Calculated properties

Calculations on orthorhombic Zr$_{3}$AuS (No. 63) with r²SCAN yield an absorptive part of the interband relative permittivity at 0.5 eV of 64, an absorptive part of the interband relative permittivity at 0.75 eV of 36, an absorptive part of the interband relative permittivity at 1 eV of 32, an absorptive part of the interband relative permittivity at 1.25 eV of 31, an absorptive part of the interband relative permittivity at 1.5 eV of 28 and an absorptive part of the interband relative permittivity at 2 eV of 19.